Within r2SCAN+rVV10, Tl2BaBe2F8 (R-3m) is found to have a closest Be–F contact distance of 1.55 angstrom, a closest Ba–F contact distance of 2.65 angstrom and a closest Tl–F contact distance of 2.79 angstrom. Within DFT-r2SCAN, BiSc₄Se₂Te (P2/m) is found to have a number of electrons in occupied 6s states per Bi atom of 1.7, a mean energy of the filled bismuth 6s states measured from the Fermi level of -11.44 eV, a number of electrons in occupied 6p states per Bi atom of 4.0, a mean energy of the filled bismuth 6p states measured from the Fermi level of -2.79 eV, a number of electrons in occupied 3d states per Sc atom of 1.9 and a mean energy of the filled scandium 3d states measured from the Fermi level of -2.81 eV.